First-principles data

crystal  symmetry  method  shear modulus G [GPa]  elastic modulus (E) [GPa]  measured
monoclinic S$_{3}$SeSr$_{4}$  C2/m  r2SCAN+rVV10  35  85  -
tetragonal BiHTi  P4/nmm  r2SCAN+D4  16  43  -
B33 nitinol  Cmcm  r²SCAN  45  123  TiNi (phase not stated): shear modulus 27 GPa (parent (austenite) phase); TiNi (phase not stated): Young's modulus 82 GPa
orthorhombic Al$_{2}$SeTe$_{2}$  Imm2  r²SCAN  17  43  -